formula	symmetry	method	remark	result
monoclinic Sr6RhAg2	P2_1/c, No. 14	r²SCAN	-	plasma energy 1.97 eV; Fermi velocity vF (rms) 3.16 ×10⁵ m/s; resistivity–mean free path product (ρλ) 43.8 ×10⁻¹⁶ Ω m²; lowest Drude plasma frequency 1.55 eV; highest plasma frequency ωp in any direction 2.17 eV; resistivity × MFP along the best axis 36.5 ×10⁻¹⁶ Ω m²
tetragonal La-123	P4mm, No. 99	HSE06	-	computed direct band gap 1.25 eV
monoclinic Cs2RbCu2Br6	C2/m, No. 12	r2SCAN+rVV10	-	E_form -1.26 eV/atom
monoclinic Sr2PtIn2	C2/m, No. 12	r²SCAN	-	elastic shear modulus 17.2 GPa; modulus of elasticity 45.6 GPa; Poisson ratio (ν) 0.32; density ρ 6.78 g/cm3; bulk modulus B 42.9 GPa; universal anisotropy index (5G_V/GR + KV/KR − 6) 1.2
tetragonal Ti2Ni2Sn	P4/mbm, No. 127	r²SCAN	metallic, and in good metals electrons carry most of the heat	K/G 2.18; longitudinal elastic wave velocity (vl) 5.83 km/s; speed of sound (transverse waves) 3.11 km/s; average elastic wave velocity vm 3.47 km/s; Debye temperature (ΘD) 422 K; minimum lattice contribution to the thermal conductivity 1.1 W/(m K)
Sr2Ag4In3Sn	P-4m2	r²SCAN	-	Re(ε) at 633 nm -14; dielectric loss factor ε″ at 633 nm wavelength 12
rhombohedral CoFe5(PO4)6	R3, No. 146	r2SCAN+U	-	Co-site Vzz -19.3 ×10²¹ V/m²; Co quadrupolar asymmetry parameter ηQ 0.00; magnitude of e²qQ/h at the Co site 196 MHz; highest Co NQR frequency 42.1 MHz
hexagonal CaPd2Al3	P6/mmm, No. 191	r²SCAN	-	palladium 4d occupation number per atom 9.4; Pd 4d-band center vs. EF (occupied states) -3.65 eV; aluminum 3p occupation number per atom 2.4; Al 3p-band center vs. EF (occupied states) -3.18 eV
tetragonal ordered LaBiTe0.5Se0.5	P4mm, No. 99	r2SCAN+rVV10	-	minimum Bi–Bi interatomic distance 3.13 angstrom; NN La–Te separation 3.19 angstrom; NN La–Se separation 3.20 angstrom
hexagonal ScTc2Be9	P6_3/mmc, No. 194	r²SCAN	-	average Bader volume of Sc 10.2 Å³; average Bader volume of Tc 21.8 Å³; average Bader volume of Be 6.1 Å³
orthorhombic ordered Cs0.25K0.5Li0.25I	Cmcm, No. 63	r2SCAN+rVV10	-	cesium 5p occupation number per atom 6.0; DOS-weighted average of E − E_VBM over occupied Cs 5p states -7.18 eV; potassium 3p occupation number per atom 6.0; DOS-weighted average of E − E_VBM over occupied K 3p states -12.27 eV; iodine 5p occupation number per atom 5.7; DOS-weighted average of E − E_VBM over occupied I 5p states -0.75 eV
cubic Cs2SrSnCl6	Fm-3m, No. 225	r2SCAN + SOC	-	SOC-corrected r2SCAN band gap 3.77 eV